Computed values

crystal & space group & case & method & on-site force constant of Zn (in any direction) [eV/Å²] \\
\hline
zinc-blende AlP & F4̄3m, #216 & Znᵢ, q = +2 & DFT-PBEsol & 6.3 \\